SCAN predicts that the (111) surface of vacancy-ordered double perovskite Rb2TiCl6 in Fm-3m (5.9 Å film) (remark: doubtful: it includes the strain energy of another functional's geometry) has a specific surface energy of 0.09 J m⁻².
PBEsol predicts that the (010) surface plane of PtIr in Pmmn, orthorhombic (t_film = 9.6 Å) has a specific surface energy of 2.84 J m⁻².
rVV10 gives the (10-10) surface plane of δ′-NbN (t_film = 10.2 Å) (remark: doubtful: it includes the strain energy of another functional's geometry) a specific surface energy of 2.42 J m⁻².
PBEsol gives the (001) surface plane of Ag (t_film = 4.1 Å) a specific surface energy of 1.14 J m⁻². As measured, Ag (Fm-3m) has a mean surface energy of 1.1 J/m² (at the melting point).
PBE+D3 predicts that the (11-20) surface plane of CuPt-ordered In0.5Ga0.5Sb (t_film = 6.8 Å) (remark: doubtful: it includes the strain energy of another functional's geometry) has a specific surface energy of 0.54 J m⁻².
PBEsol predicts that the (10-10) surface plane of WTiGe in P-62m, hexagonal (t_film = 6.1 Å) has a specific surface energy of 2.41 J m⁻².
PBE predicts that the (100) surface plane of Zn2CdS3 in I-4m2, tetragonal (t_film = 3.9 Å) has a specific surface energy of 0.30 J m⁻².
PET-MAD-S 1.6 (machine-learned potential) gives the (100) surface plane of In4CuAg in I422, tetragonal (t_film = 10.1 Å) a specific surface energy of 0.59 J m⁻².